Task: estimate the ωB97X-D3(BJ) result for gaseous ZrH2F2⁺ (doublet, rearranged, cation of: difluorodihydridozirconium).
Answer: integrated spin density on each F atom (Hirshfeld partitioning) 0.01